Computed values

Crystal, Functional, Remark, Energy of the defect at the boundary minus that of the same defect in bulk CuAl2 [eV]
diffusion of the interstitial N along the (101)[010] symmetric tilt grain boundary in θ-CuAl2, GGA-PBEsol, not checked against measurements; a lower structure of the clean boundary exists, -0.52